Ca2ScNbO6 (space group Fm-3m)
functional: LDA
average electronic part of the relative permittivity: 5.131
mean long-wavelength refractive index: 2.265
n_e − n_o: 0.000

AlF2O6ScSe2 (space group Pm)
functional: r²SCAN+D3(BJ)-ATM
average electronic part of the relative permittivity: 3.159
mean long-wavelength refractive index: 1.777

InAsO4 (space group I41/a)
functional: AK13
average electronic part of the relative permittivity: 3.841
mean long-wavelength refractive index: 1.960

CsK3Au2Bi2 intermetallic (space group Pm)
functional: GGA-PBEsol
remark: doubtful
average electronic part of the relative permittivity: 9.099
mean long-wavelength refractive index: 3.016

Br4ClCs2ITi (space group I4mm)
functional: r²SCAN+D3(BJ)-ATM
average electronic part of the relative permittivity: 3.809
mean long-wavelength refractive index: 1.952

IrSiTe (space group P21/c)
functional: GGA-PBEsol
remark: doubtful
average electronic part of the relative permittivity: 18.57
average κ_L at 300 K: 28.54 W m-1 K-1
directionally averaged lattice thermal conductivity at 300 K without isotope scattering: 29.69 W m-1 K-1
mean long-wavelength refractive index: 4.309

LiAl2BiO6 (lithium aluminum bismuth oxide) (space group R3)
functional: r²SCAN+D3(BJ)
average electronic part of the relative permittivity: 4.310
mean long-wavelength refractive index: 2.076

Sr2Hf3O8 (space group C2/m)
functional: r²SCAN+D3(BJ)-ATM
average electronic part of the relative permittivity: 3.534
mean long-wavelength refractive index: 1.880

Rb2PdS2 (rubidium palladium sulfide) (space group Immm)
functional: r²SCAN
average electronic part of the relative permittivity: 5.097
mean long-wavelength refractive index: 2.258

Zn3MoO6 (space group R3), +2% biaxial strain in the (0001) plane
functional: AM05
average electronic part of the relative permittivity: 5.242
mean long-wavelength refractive index: 2.289
n_e − n_o: -0.240

Li2Ca2Br5Cl (space group P1)
functional: r²SCAN
average electronic part of the relative permittivity: 3.021
mean long-wavelength refractive index: 1.738

CaSeSnSr2Te3 (space group Pm)
functional: r²SCAN
average electronic part of the relative permittivity: 7.249
mean long-wavelength refractive index: 2.692

Sr3Sc4O9 (space group R3)
functional: SOGGA
average electronic part of the relative permittivity: 4.435
mean long-wavelength refractive index: 2.106
n_e − n_o: 0.054

IrPSb (space group P21/c), biaxially strained by -3% in the (001) plane
functional: r²SCAN
remark: doubtful
average electronic part of the relative permittivity: 16.81
mean long-wavelength refractive index: 4.101

lanthanum oxide (space group Pbcn)
functional: GAM
average electronic part of the relative permittivity: 4.667
mean long-wavelength refractive index: 2.160
lab value: La2O3 (P-3m1): electronic permittivity = 4 (refractive index squared), refractive index = 2.03 (at 589 nm, only one index listed)

Al6AsP3Sb2 (space group P1)
functional: GGA-PBEsol
remark: doubtful
average electronic part of the relative permittivity: 9.915
mean long-wavelength refractive index: 3.149